MnO(OH) (Cm)
functional: r2SCANh
electronic band gap (r2SCANh hybrid meta-GGA): 2.39 eV
difference between the direct and fundamental band gaps (r2SCANh): 0.20 eV

Y2FeMoO7 (Imma)
functional: r2SCANh
electronic band gap (r2SCANh hybrid meta-GGA): 1.28 eV
difference between the direct and fundamental band gaps (r2SCANh): 0.20 eV

BaAg2(CN)4 (I4/mmm)
functional: r2SCANh
electronic band gap (r2SCANh hybrid meta-GGA): 2.53 eV
difference between the direct and fundamental band gaps (r2SCANh): 1.14 eV

melanothallite (Cu₂OCl₂)
functional: r2SCANh
electronic band gap (r2SCANh hybrid meta-GGA): 2.49 eV
difference between the direct and fundamental band gaps (r2SCANh): 0.00 eV